(1,3-cyclohexadiene)(methylcyclopentadienyl)iridium adsorbed on α-cristobalite SiO2(101) with 4.9 single silanols per nm² (coverage 0.61 per nm², intact) was studied in RPBE-D3//r2SCAN+rVV10 (remark: the same calculation in r2SCAN+rVV10 missed its lab check), where its adsorption energy (negative if bound) equals -0.87 eV.
Within ωB97M-V//r2SCAN+rVV10, SiH2(NEt2)2 adsorbed on Si(100)-(2×1), with one H on each dimer atom (molecular adsorbate, areal density 0.42 nm⁻²) (remark: not checked against measurements) is found to have an adsorption energy (negative if bound) of -0.75 eV.
Ta(NtBu)(NEt2)3 adsorbed on amorphous Al2O3 with 7.2 OH per nm² (molecular adsorbate, areal density 0.45 nm⁻²) was studied in rev-vdW-DF2//r2SCAN+rVV10 (remark: not checked against measurements; one small patch, and a learned potential made the glass; the surface is metastable, as it has a lower form; at best metastable, as a reacted form is lower in r2SCAN+rVV10), where its adsorption energy (negative if bound) equals -1.19 eV.
Within RPA+rSE@PBEsol//r2SCAN+rVV10, AlMe3 adsorbed on chlorinated monoclinic HfO2(-111), with 2.3 terminal Cl and 6.9 bridging Cl per nm² (molecular adsorbate, areal density 0.76 nm⁻²) (remark: not checked against measurements; counts from the monomer, though the vapour can be largely dimers) is found to have an adsorption energy (negative if bound) of -0.59 eV.